Calculated properties

oxygen-vacancy–hydrogen complex near the interface of o-HfO₂(100) grown on a-SiO₂, at a depth of 0.3 Å in orthorhombic HfO₂, measured from interface 1 by HSE06 (remark: one site in one model; shallow levels aren't counted; the passivant doesn't stay bonded at the defect; includes a wider rearrangement of the stack; its depth differs with its charge) -> stable charge state with the Fermi level at the VBM of orthorhombic HfO₂ 3 e, lowest-energy charge state with the Fermi level at the conduction-band minimum of orthorhombic HfO₂ -1 e